Simulation summary

SiO2(101) (α-cristobalite, 4.9 single silanols/nm²), reaction O-H* + Al(OMe)3 → O-Al(OMe)2* + MeOH (first ligand exchange), slab area 1.63 nm² per cell
functional: transition-state theory on rev-vdW-DF2//r²SCAN+rVV10
remark: r2SCAN+rVV10 missed its lab check on barriers; the products lie above the transition state
log_10 k(100 °C) for barrier crossing by the adsorbed reactant (k in s⁻¹): 11.0
log_10 k(200 °C) for barrier crossing by the adsorbed reactant (k in s⁻¹): 11.0
log_10 k(300 °C) for barrier crossing by the adsorbed reactant (k in s⁻¹): 11.0
log_10 k(400 °C) for barrier crossing by the adsorbed reactant (k in s⁻¹): 11.1